Simulation summary

compound & case & theory & remark & result \\
\hline
Al(CH$_3$)$_3$* → Al(CH$_3$)$_2$* + CH$_3$* on (CH$_3$)$_3$CN-precovered Mo(321) (3.0 (CH$_3$)$_3$CN/nm²) & surface cell area 1.67 nm² & rev-vdW-DF2 & the layer has a lower arrangement that the search missed; the layer rearranges into a higher form than its reference, and a lower one may exist; the search may have missed a lower arrangement of the layer & d(Al–C) at the transition state for the bond being cleaved 2.50 Å; magnitude of the TS imaginary frequency with the slab atoms held fixed 64 cm⁻¹; Bader charge on the adsorbate in the transition state (net) -0.20 e; ZPE(TS) − ZPE(reactant state) 0.02 eV \\
surface step Al(CH$_3$)$_2$Cl$_2$* + ZrCl$_3$* → Zr(CH$_3$)Cl$_3$* + Al(CH$_3$)Cl$_2$* at the Al-terminated (110) facet of D0_23-type ZrAl$_3$ & - & rev-vdW-DF2 & the saddle is only one stage's, and another may be higher; DFT didn't follow the whole path & d(Al–C) at the transition state for the bond being cleaved 3.38 Å; C···Zr distance in the TS geometry (bond making) 2.48 Å; magnitude of the TS imaginary frequency with the slab atoms held fixed 26 cm⁻¹; Bader charge on the adsorbate in the transition state (net) -1.58 e; ZPE(TS) − ZPE(reactant state) -0.01 eV \\
the reaction AlCpI2* → AlI2* + (Cp)* on Al-terminated Ni2Al3(10-11) & - & rev-vdW-DF2 & - & d(Al–C) at the transition state for the bond being cleaved 2.57 Å; magnitude of the TS imaginary frequency with the slab atoms held fixed 53 cm⁻¹; Bader charge on the adsorbate in the transition state (net) -2.09 e; ZPE(TS) − ZPE(reactant state) -0.03 eV \\
the reaction Al(CH3)2Cl* → Al(CH3)Cl* + CH3* on Al/Ni-terminated NiAl(110) precovered with 3.2 CH2CHCH2 per nm² & 0.94 nm² cell & rev-vdW-DF2 & the barrier may be too high, as the path starts above the reactants' lowest state; the saddle has no imaginary mode on a rigid slab & d(Al–C) at the transition state for the bond being cleaved 2.98 Å; Bader charge on the adsorbate in the transition state (net) 0.15 e; ZPE(TS) − ZPE(reactant state) 0.01 eV \\
reaction Al(CH3)(Cp)* → Al(CH3)* + (Cp)* on Al/Cu-terminated θ-CuAl2(101) & - & rev-vdW-DF2 & - & d(Al–C) at the transition state for the bond being cleaved 2.97 Å; magnitude of the TS imaginary frequency with the slab atoms held fixed 88 cm⁻¹; Bader charge on the adsorbate in the transition state (net) -0.06 e; ZPE(TS) − ZPE(reactant state) -0.01 eV \\
the reaction Al(C2H5)Cl2* → AlCl2* + C2H5* on Al/Cu-terminated η2-CuAl(001) (axes b < c < a) & - & rev-vdW-DF2 & - & d(Al–C) at the transition state for the bond being cleaved 2.63 Å; magnitude of the TS imaginary frequency with the slab atoms held fixed 64 cm⁻¹; Bader charge on the adsorbate in the transition state (net) -0.52 e; ZPE(TS) − ZPE(reactant state) -0.03 eV \\